DFT results

The oxygen recoil atom in Al2O3 (corundum structure, bonded to 4 Al, 190-atom cell at 0 K, kicked along [-0.23 1 -0.77 0.51], 55° from pointing at a bonded neighbour, on a line that passes 0.7 Å from the O atom 2.6 Å ahead) was studied in r2SCAN molecular dynamics, where its maximum excursion d_max of the primary knock-on atom (PKA) following a recoil of 11.9 eV equals 1.42 Å, its maximum excursion d_max of the primary knock-on atom (PKA) following a recoil of 14.3 eV equals 1.59 Å, its maximum excursion d_max of the primary knock-on atom (PKA) following a recoil of 17.2 eV equals 1.82 Å, its maximum excursion d_max of the primary knock-on atom (PKA) following a recoil of 20.6 eV equals 2.42 Å, its maximum excursion d_max of the primary knock-on atom (PKA) following a recoil of 24.8 eV equals 3.47 Å and its maximum excursion d_max of the primary knock-on atom (PKA) following a recoil of 29.7 eV equals 3.74 Å.
One H2O molecule in hydrogen-free a-SiOC containing 9 at.% carbon (Si42C10O64 cell) (at one cell's lowest site, centred 2.31 Å from the nearest atom of the undisturbed glass, closest contact H to O 1.82 Å) was studied in r2SCAN on r2SCAN+rVV10 geometries (remark: not checked against measurements; the glass is a bond-switching model; for the intact gas, which may also react with the glass), where its solution energy (relative to the free gas, negative if bound) equals -0.58 eV.